Simulation summary

Q: What does rigid-ion Morse (force field) give for orthorhombic ordered Ba₀.₅Ca₀.₅TiO₃ (Imm2) (ε_[100] = -1%, uniaxial) (remark: doubtful)?
A: The strain-induced change in total energy is 0.976 meV/atom and the uniaxial stress σ (positive in tension) is -2.582 GPa.

Q: What does r²SCAN+D3(BJ) give for rock-salt BaSe (Fm-3m) (-0.75% biaxial strain in the (001) plane)?
A: The strain-induced change in total energy is 1.726 meV/atom and the average in-plane normal stress (+ tensile, − compressive) is -0.825 GPa.

Q: What does Vashishta (force field) give for moganite (SiO₂) (ε_[001] = +2%, uniaxial)?
A: The strain-induced change in total energy is 0.905 meV/atom and the uniaxial stress σ (positive in tension) is 1.127 GPa.

Task: estimate the MACE-MPA-0 (machine-learned potential) result for trigonal Co1 Fe1 (P3̄m1) ((101̄0)-plane biaxial strain: -1%).
Answer: strain-induced change in total energy 1.180 meV/atom and average in-plane normal stress (+ tensile, − compressive) -1.671 GPa

Task: estimate the PET-OMat-S (machine-learned potential) result for orthorhombic Nb1 O4 Sc1 (Pmn2₁) (ε_[001] = -1%, uniaxial).
Answer: strain-induced change in total energy 0.800 meV/atom and uniaxial stress σ (positive in tension) -2.054 GPa

Q: What does rigid-ion Morse (force field) give for monoclinic ordered Ge₀.₂₅Si₀.₇₅O₂ (C2/m) (ε_[001] = -1%, uniaxial)?
A: The strain-induced change in total energy is 0.997 meV/atom and the uniaxial stress σ (positive in tension) is -3.686 GPa.

Q: What does SevenNet-0 (machine-learned potential) give for monoclinic ordered Si₀.₅Ge₀.₅ (Pm) (ε_[010] = -1.6%, uniaxial)?
A: The strain-induced change in total energy is 1.519 meV/atom and the uniaxial stress σ (positive in tension) is -1.369 GPa.

Q: What does rigid-ion Morse (force field) give for rhombohedral Al1 O3 Sc1 (R3c) (+1.6% biaxial strain in (0001), no Poisson relaxation)?
A: The strain-induced change in total energy is 8.802 meV/atom and the average in-plane normal stress (+ tensile, − compressive) is 8.445 GPa.

Q: What does DFT-PBE give for Cs2TlBiBr6 (Fm-3m) (+0.75% biaxial strain in the (001) plane)?
A: The strain-induced change in total energy is 0.452 meV/atom and the average in-plane normal stress (+ tensile, − compressive) is 0.248 GPa.

Task: estimate the GFN1-xTB (tight binding) result for alpha-Si₃N₄ ((101̄0)-plane biaxial strain: -1%).
Answer: strain-induced change in total energy 2.455 meV/atom and average in-plane normal stress (+ tensile, − compressive) -3.510 GPa

Q: What does PET-OMat-S (machine-learned potential) give for cubic ordered Al₀.₇₅Ga₀.₂₅P (P4̄3m) (+1.5% [001] uniaxial strain, lateral dimensions fixed)?
A: The strain-induced change in total energy is 1.900 meV/atom and the uniaxial stress σ (positive in tension) is 1.895 GPa.

Task: estimate the DFT-PBE result for wurtzite AlAs (+3% biaxial strain in (0001), no Poisson relaxation).
Answer: strain-induced change in total energy 20.39 meV/atom and average in-plane normal stress (+ tensile, − compressive) 4.401 GPa

Task: estimate the MACE-MPA-0 (machine-learned potential) result for tetragonal ordered Ta₀.₅Nb₀.₅Co₃ (P4/mmm) ((001)-plane biaxial strain: +1.6%).
Answer: strain-induced change in total energy 5.980 meV/atom and average in-plane normal stress (+ tensile, − compressive) 4.701 GPa

Q: What does PET-OMAD-S (machine-learned potential) give for cubic Ag7 Li1 (Fm3̄m) (ε_[110] = -0.8%, uniaxial)?
A: The strain-induced change in total energy is 0.372 meV/atom and the uniaxial stress σ (positive in tension) is -0.903 GPa.

Task: estimate the DFT-PBEsol result for cubic SrTiO3 (Pm-3m) (+2.25% uniaxial strain along [111]).
Answer: strain-induced change in total energy 4.887 meV/atom and uniaxial stress σ (positive in tension) 6.114 GPa

Task: estimate the MACE-MPA-0 (machine-learned potential) result for C2Si3 (Cm) (-2.4% uniaxial strain along [100]).
Answer: strain-induced change in total energy 4.530 meV/atom and uniaxial stress σ (positive in tension) -5.148 GPa

Q: What does PET-OMat-S (machine-learned potential) give for a sheet of WVS4 (-3% biaxial strain in its plane)?
A: The strain-induced change in total energy is 25.91 meV/atom and the mean normal membrane stress (tension positive) is -4.732 N/m.

Q: What does DFT-PBE give for tetragonal ordered In₀.₅Al₀.₅Sb (P4̄m2) (+2.4% [001] uniaxial strain, lateral dimensions fixed)?
A: The strain-induced change in total energy is 3.891 meV/atom and the uniaxial stress σ (positive in tension) is 1.511 GPa.

Task: estimate the SevenNet-0 (machine-learned potential) result for B1 FeO (+1% biaxial strain in (001), no Poisson relaxation).
Answer: strain-induced change in total energy 0.888 meV/atom and average in-plane normal stress (+ tensile, − compressive) 1.341 GPa

Q: What does DFT-PBEsol give for YAl3O6 (R3) (+0.8% uniaxial strain along [0001])?
A: The strain-induced change in total energy is 0.454 meV/atom and the uniaxial stress σ (positive in tension) is 2.196 GPa.

Q: What does SevenNet-l3i5 (machine-learned potential) give for CuO (P42/mmc) (-2.4% biaxial strain in the (001) plane)?
A: The strain-induced change in total energy is 7.184 meV/atom and the average in-plane normal stress (+ tensile, − compressive) is -4.362 GPa.

Q: What does PET-OMat-S (machine-learned potential) give for tetragonal SrHfO₃ (ε_[100] = +1.5%, uniaxial)?
A: The strain-induced change in total energy is 2.069 meV/atom and the uniaxial stress σ (positive in tension) is 3.155 GPa.

Task: estimate the PET-OMAD-S (machine-learned potential) result for tetragonal Al3 As2 Sb1 (I4̄m2) (+2% biaxial strain in (001), no Poisson relaxation).
Answer: strain-induced change in total energy 7.972 meV/atom and average in-plane normal stress (+ tensile, − compressive) 2.462 GPa

Q: What does DFT-PBEsol give for Tl2BiSbS4 (C2/m) (+3% shear strain between [100] and [010])?
A: The strain-induced change in total energy is 2.716 meV/atom and the τ is 1.139 GPa.

Q: What does DFT (LDA) give for trigonal Ag1 Cu1 (P3m1) ((112̄0)-plane biaxial strain: -0.75%) (remark: doubtful)?
A: The strain-induced change in total energy is 0.799 meV/atom.

Q: What does DFT-PBE give for trigonal ordered CuIn₀.₅Ga₀.₅O₂ (P3̄m1) (+2.4% biaxial strain in (101̄0), no Poisson relaxation)?
A: The strain-induced change in total energy is 15.56 meV/atom and the average in-plane normal stress (+ tensile, − compressive) is 7.641 GPa.

Task: estimate the PBE+D3(BJ) result for HfPtSe4 (P2/m) (+2% biaxial strain in the (100) plane, other dimensions held).
Answer: strain-induced change in total energy 7.170 meV/atom and average in-plane normal stress (+ tensile, − compressive) 2.525 GPa

Task: estimate the DFT-PBE result for tetragonal ordered Ba₀.₅Sr₀.₅MoO₃ (P4/mmm) ((001)-plane biaxial strain: -2.4%) (remark: doubtful).
Answer: strain-induced change in total energy 20.46 meV/atom

Q: What does MACE-MPA-0 (machine-learned potential) give for tetragonal ordered AlAs₀.₅P₀.₅ (P4̄m2) (-1.5% [110] uniaxial strain, lateral dimensions fixed)?
A: The strain-induced change in total energy is 1.913 meV/atom and the uniaxial stress σ (positive in tension) is -1.868 GPa.

Task: estimate the DFT (LDA) result for hexagonal In1 Te1 (P6₃/mmc) (ε_[112̄0] = +0.8%, uniaxial).
Answer: strain-induced change in total energy 0.333 meV/atom and uniaxial stress σ (positive in tension) 0.392 GPa

Q: What does DFT-PBEsol give for Cs2Tl2Br3Cl3 (Fmm2) (+1.6% uniaxial strain along [010], other dimensions held)?
A: The strain-induced change in total energy is 0.862 meV/atom and the uniaxial stress σ (positive in tension) is 0.546 GPa.

Task: estimate the SevenNet-0 (machine-learned potential) result for tetragonal Ba3 O9 Ti2 Zr1 (P4/mmm) ((100)-plane biaxial strain: +1.5%).
Answer: strain-induced change in total energy 5.770 meV/atom and average in-plane normal stress (+ tensile, − compressive) 4.312 GPa